Formula & Case & Theory & Remark & Surface stress along the cell's 5.08 Å edge (positive if tensile) [N/m] & Surface stress perpendicular to the cell's 5.08 Å edge (positive if tensile) [N/m] & Magnitude of the shear surface stress along the cell's 5.08 Å edge [N/m] \\
\hline
unsupported (112) nanosheet comprising 8 cationic layers of t-ZrO$_{2}$ (P42/nmc) & indexed on a 3.6 × 3.6 × 5.2 Å cell, with 1 HF taken up on each face per 37 Å² cell & r²SCAN+rVV10 & not checked against measurements; it may have no barrier to the lower form; only metastable & -1.68 & 2.58 & 0.01 \\